First-principles data

Ti2CSn MAX phase, B dopant on a C site (BC), doped with 12.5% boron, biaxially strained by +1.6% in the ordered crystal's own (0001) plane; DFT-PBE; mean density of states in a window of roughly ±0.4 eV centred on EF 0.465 states/eV per atom
Zr2N (space group P42/mnm), O substituting for N, 1 in 8; DFT-PBE; mean density of states in a window of roughly ±0.4 eV centred on EF 0.493 states/eV per atom
ZrTiSe4, Nb substituting for Ti in a sheet, 25% Nb; GFN1-xTB (tight binding) (remark: doubtful: the average over energy may be far from the value at the Fermi level itself, and can even change the other way); mean density of states in a window of roughly ±0.4 eV centred on EF 0.907 states/eV per atom
VTaSe4 (space group P-6m2), neutral antisite vanadium on the Ta sublattice, biaxial ε∥ = -0.8% on (0001), 24 atoms/cell; DFT-PBE; mean density of states in a window of roughly ±0.4 eV centred on EF 0.497 states/eV per atom; near-EF spin polarization -14.22 %; cell spin magnetic moment 5.301 μ_B; largest on-site spin moment 1.392 μ_B
SrHg2Si2 (space group Imm2), Al substituting for Si (5-fold site), under -1.2% of biaxial strain in the (001) plane (on the ordered crystal's own axes), 12.5% Al; PBE+D4; mean density of states in a window of roughly ±0.4 eV centred on EF 0.306 states/eV per atom
HfN (space group I4/mmm), neutral Hf vacancy, under +0.75% of biaxial strain in the (001) plane, 32-atom cell; DFT-PBE; mean density of states in a window of roughly ±0.4 eV centred on EF 0.297 states/eV per atom
RuRhAl2 (space group P4/mmm); DFT-PBE (remark: doubtful); mean density of states in a window of roughly ±0.4 eV centred on EF 0.393 states/eV per atom
ZrTi2PtSi4 (space group Pm), Ge dopant on a Si site (GeSi) (site 1 of 4), 1/16 substitution; optB88-vdW; mean density of states in a window of roughly ±0.4 eV centred on EF 0.593 states/eV per atom
TiW3Te6S2, nanosheet; WC; mean density of states in a window of roughly ±0.4 eV centred on EF 0.471 states/eV per atom
TaMoSe3Te (space group P3m1), neutral Se interstitial, 24-atom cell; DFT-PBE (remark: doubtful: the cells may differ in a second way, such as a distortion that only some of them made, so their differences needn't come from the stated change); mean density of states in a window of roughly ±0.4 eV centred on EF 0.341 states/eV per atom
Ti2CN (space group R-3m), neutral C vacancy (VC), 28-atom supercell; DFT (LDA); mean density of states in a window of roughly ±0.4 eV centred on EF 0.319 states/eV per atom
ThSbSe (space group P4/nmm), neutral Sb vacancy (VSb), 24-atom supercell; DFT-r2SCAN; mean density of states in a window of roughly ±0.4 eV centred on EF 0.496 states/eV per atom
B19 TiPt, Ag dopant on a Pt site (AgPt), 1/16 substitution; DFT-r2SCAN; mean density of states in a window of roughly ±0.4 eV centred on EF 0.899 states/eV per atom
ordered WGe0.5Si1.5 (space group Amm2), neutral W vacancy (VW) (next to 2 Ge and 8 Si), 36-atom supercell; DFT-PBE; mean density of states in a window of roughly ±0.4 eV centred on EF 0.150 states/eV per atom
TiTaNbC3 (space group Cm), neutral Ta-on-Ti antisite, under +0.75% of biaxial strain in the (10-10) plane, 24-atom cell; DFT-PBE; mean density of states in a window of roughly ±0.4 eV centred on EF 0.317 states/eV per atom
WHfO4 (space group Pmn21); DFT-PBE; mean density of states in a window of roughly ±0.4 eV centred on EF 0.355 states/eV per atom